Within learned potential, on a structure that it relaxed and DFT didn't, the (001) surface of TiTaReAg (space group P4/nmm) is found to have a CO adsorption energy E_ads by machine-learned force field (MLFF-optimised geometry, not re-optimised with DFT) of -0.44 eV.

The (100) face of Mg-Ir-Al compound MgIrAl₂ (space group Fm3̄m, no. 225) was studied in learned potential, on a structure that it relaxed and DFT didn't, where its CO adsorption energy E_ads by machine-learned force field (MLFF-optimised geometry, not re-optimised with DFT) equals -0.78 eV.

The (112) face of Rh-Ti-Sn compound Rh₂TiSn (space group I4/mmm, no. 139) was studied in learned potential, on a structure that it relaxed and DFT didn't, where its CO adsorption energy E_ads by machine-learned force field (MLFF-optimised geometry, not re-optimised with DFT) equals -1.27 eV.

The (001) face of Ru-Ga compound Ru₃Ga (space group C2/m, no. 12) was studied in learned potential, on a structure that it relaxed and DFT didn't, where its CO adsorption energy E_ads by machine-learned force field (MLFF-optimised geometry, not re-optimised with DFT) equals -0.95 eV.

Within learned potential, on a structure that it relaxed and DFT didn't, the (0001) face of Pt-Au compound Pt₃Au (space group R3̄m, no. 166) is found to have a CO adsorption energy E_ads by machine-learned force field (MLFF-optimised geometry, not re-optimised with DFT) of -0.24 eV.

Within learned potential, on a structure that it relaxed and DFT didn't, a Nb₄O₅N₃(110) slab (space group Cm, no. 8) (slab: large) is found to have a CO adsorption energy E_ads by machine-learned force field (MLFF-optimised geometry, not re-optimised with DFT) of -0.59 eV.

The (031) surface of NiIr2Ge6 (space group Immm) was studied in learned potential, on a structure that it relaxed and DFT didn't, where its CO adsorption energy E_ads by machine-learned force field (MLFF-optimised geometry, not re-optimised with DFT) equals -0.95 eV.

The (010) surface of AgBi5Ta4O18 (space group Cm) (slab: large) was studied in learned potential, on a structure that it relaxed and DFT didn't, where its CO adsorption energy E_ads by machine-learned force field (MLFF-optimised geometry, not re-optimised with DFT) equals -0.30 eV.